{"formula": "indium pyrosilicate", "sg": "C2/m, monoclinic", "case": "+0.8% [001] uniaxial strain", "xc": "PBEsol", "mean electron effective mass [electron masses]": 0.35}
{"formula": "Cl2 F2 K1 Ru1", "sg": "P4/mmm, tetragonal", "xc": "MACE-MPA-0 (machine-learned potential)", "lowest optical phonon at the zone centre (negative if imaginary) [cm⁻¹]": 30.55}
{"formula": "NbIrSi", "sg": "F-43m", "case": "on the lattice of NbIrGe", "xc": "r2SCAN", "bulk modulus [GPa]": 187}
{"formula": "cubic Mn3Ga", "sg": "Fm-3m, cubic", "case": "+3% biaxial strain in (111), no Poisson relaxation", "xc": "PBEsol", "energy relative to the unstrained cell [meV/atom]": 23.53, "mean in-plane stress, positive in tension [GPa]": 10.66}